{"compound": "Bi₂Hf₄InZr₂", "space_group": "Amm2, no. 38", "method": "MACE-MPA-0 (machine-learned potential)", "Hill-averaged shear modulus GH [GPa]": 38.65, "VRH-averaged elastic modulus E [GPa]": 103.2, "isotropic Poisson ratio (VRH)": 0.335, "polycrystalline longitudinal sound velocity [km/s]": 3.685, "transverse wave speed cT in a polycrystalline solid [km/s]": 1.837, "elastic Debye temperature θD [K]": 215.7}
{"compound": "CuNb₂", "space_group": "P6₃/mmc, no. 194", "method": "r2SCAN meta-GGA", "length of lattice vector a [Å]": 4.504, "unit-cell edge length c [Å]": 5.450, "theoretical density [g/cm³]": 8.650, "⟨dNN⟩ [Å]": 2.642, "shortest Cu–X distance (X in the first shell) [Å]": 2.600, "maximum first-shell Cu–neighbour separation r_max [Å]": 2.936}
{"compound": "Au₃In₆Pd", "space_group": "P3m1, no. 156", "method": "MACE-MPA-0 (machine-learned potential)", "Hill-averaged shear modulus GH [GPa]": 14.35, "VRH-averaged elastic modulus E [GPa]": 39.77, "elastic stiffness coefficient c11 [GPa]": 71.14, "elastic stiffness coefficient c12 [GPa]": 50.48, "elastic stiffness coefficient c13 [GPa]": 47.89, "elastic stiffness coefficient c33 [GPa]": 89.89}
{"compound": "Bi₉Cd₄Sr₉", "space_group": "Pbam, no. 55", "system": "+1% biaxial strain in the (010) plane", "method": "r2SCAN+D3(BJ)", "density of electronic states g(E) within roughly 0.4 eV on either side of the Fermi level [states/eV per atom]": 0.272, "E_strained − E_unstrained [meV/atom]": 1.407, "average in-plane stress (tensile positive) [GPa]": 0.629}
{"compound": "CoLaPtScZn₄", "space_group": "Amm2, no. 38", "method": "SOGGA", "remark": "doubtful: it includes the strain energy of another functional's geometry", "E_form [eV atom⁻¹]": -0.37}
{"compound": "Ir₃O₈Si", "space_group": "Immm, no. 71", "method": "HSE06 hybrid DFT", "calculated energy band gap [eV]": 0.00}
{"compound": "EuIrPb", "space_group": "P4/nmm, no. 129", "system": "at 4 GPa", "method": "PBEsol+SOC", "density of electronic states g(E) within roughly 0.2 eV on either side of the Fermi level [states/eV per atom]": 2.074, "highest spin magnetic moment among all atomic sites [Bohr magnetons]": 6.421, "magnitude of the largest atomic orbital magnetic moment [Bohr magnetons]": 0.502}
{"compound": "zinc-blende SeZn", "method": "HSEsol", "calculated energy band gap [eV]": 2.36, "measured": "band gap 2.67 eV (300 K, direct)"}